DFT results

PBE+D3(BJ) gives the (11-20) facet of In2BPSb2 in P3m1 (4.2 Å film) an ionization energy of 5.01 eV.
GGA-PBE predicts that Ca3Ag in Pm-3m (remark: doubtful) has a DOS within ~0.4 eV of EF of 0.959 states/eV per atom.
GGA-PBE gives the (11-20) surface of Cr2CO in P-6m2 (6.8 Å film) (remark: doubtful) a surface energy σ of 2.03 J m-2.
GGA-PBE gives the (10-10) facet of TaW2N3 in P-62m (17.3 Å film) a vacuum work function of 4.62 eV.
LDA gives zinc-blende SiSn a cell volume per atom of 26.6 Å^3/atom.
GGA-PBEsol gives HfTi2N3 in R32 a cell volume per atom of 10.3 Å^3/atom.
BLYP predicts that the (010) facet of Ca2PtZn in Amm2 (8.5 Å film) has a calculated energy band gap of 0.00 eV.
GGA-PBE predicts that D023-ZrGa3 has a heat of formation of -0.49 eV/atom.
GGA-PBE predicts that Mo substituting for Mn in VMn in Pm-3m (6.25% Mo) has a lattice parameter along the a axis of 2.886 Å, a mean distance between the dopant and its 8 nearest neighbours of 2.538 Å and a ΔV/V (per-atom volumes) of 1.489 %.
LDA gives the (100) facet of Pt2GeSi in Pmn21 (7.3 Å film) a vacuum work function of 5.07 eV.
r²SCAN gives an I-on-Se substitution in Sn2S3Se in Imm2 (1 in 4) (remark: doubtful: it includes the strain energy of another functional's geometry) a substitution energy E_sub of 0.44 eV.
LDA predicts that a sheet of Cd2I2BrCl has a CBM depth below vacuum of 4.06 eV.